Calculated properties

MgCsI3 in Pm-3m, No. 221; r2SCAN; net moment 0.00 μB per atom
HfVAl in Cmcm; PBE; density 8.32 g/cm³; energy above competing phases -5 meV/atom; cohesive energy 5.36 eV/atom; states at Fermi level 0.95 per eV per atom
Li2KBAs2 in I4/mmm, No. 139; r2SCAN; computed band gap 1.63 eV
full-Heusler SnPt2Sc; r2SCAN; density 12.98 g/cm³; cohesive energy 5.59 eV/atom; states at Fermi level 0.47 per eV per atom
NaCuTe in P63/mmc; HSE06; computed least direct gap 1.69 eV
TiFeGeO5 in Cc, No. 9; r²SCAN+U; largest atomic moment 3.47 μB; magnetisation 0.00 T; lead of parallel spins over the best other order -5 meV per magnetic atom
CoK3F6 in P2_1/c, No. 14, spin-paired calculation; r²SCAN+U; volume 15.6 Å³ per atom
ZrMnO3 in R3c, No. 161; HSE06; computed least direct gap 4.55 eV
RbBiF6 in Fm-3m; HSE06; computed band gap 5.92 eV
Si16Sb8As30Te9 in P-3, No. 147; HSE06; computed least direct gap 0.63 eV
TmBiPo3 in R3m; optB86b-vdW (remark: 4f levels left out); exfoliation energy 27.7 meV/Å²; depth of a free layer's highest filled level below the vacuum's 4.97 eV; computed excess of a free layer's least direct gap over its band gap 0.00 eV; computed excess of a free layer's band gap over the crystal's 0.19 eV; step in the vacuum level across a free layer 1.08 eV
AuRbI3 in C2/m, No. 12; HSE06; computed least direct gap 0.95 eV
Nb2MnTeS3 in Pc, No. 7; r²SCAN+rVV10; largest atomic moment 4.10 μB; magnetisation 0.00 T; lead of parallel spins over the best other order -23 meV per magnetic atom
CrSrO2 in Cmcm, No. 63; r²SCAN+U+rVV10; net moment 0.00 μB per atom
Fe2VO4 in Cmmm; r²SCAN+U; largest atomic moment 3.40 μB; magnetisation 0.15 T; lead of parallel spins over the best other order -36 meV per magnetic atom [lab value: Fe2VO4 (spinel, Fd-3m): saturation moment per atom 0.109 μB (4.2 K)]
B1 LiF; r2SCAN; density 2.71 g/cm³; energy above competing phases -764 meV/atom; cohesive energy 4.40 eV/atom [lab value: density 2.64 g/cm³ (NaCl type), cohesive energy 849 kJ/mol (298 K, enthalpy of atomization at 25 C)]
Ag2TeCl6 in P-31m, No. 162; r²SCAN+rVV10; energy of formation -0.72 eV per atom
TcVBr6 in P-31m, No. 162; r²SCAN+U+rVV10; energy of formation -0.77 eV per atom
LaC4 in Pbam, No. 55; PBE; density 5.60 g/cm³; cohesive energy 7.07 eV/atom; states at Fermi level 0.30 per eV per atom
Pt3Rb2O4 in R-3m, No. 166; HSE06; energy of formation -0.76 eV per atom
LaRbS2 in R-3m, No. 166; DD-r²SCANH with spin-orbit coupling; excess of the least direct gap over the band gap by DD-r2SCANH 0.25 eV
UPtAs in P-3m1; r2SCAN; energy given off in reacting with ice 1.84 eV per molecule
MnPtF6 in R-3; r2SCAN; density 5.70 g/cm³; cohesive energy 3.88 eV/atom [lab value: density 5.64 g/cm³ (LiSbF6 type, powder)]
ZnMnYbSb2 in P3m1, No. 156; r2SCAN; computed band gap 0.00 eV